Compound & Space group & Functional & Elastic constant C11 [GPa] & Elastic constant C12 [GPa] & Elastic constant C44 [GPa] \\
\hline
Sr2CrHfO6 & Fm-3m, cubic & SevenNet-0 (machine-learned potential) & -24.79 & 237.6 & 65.89 \\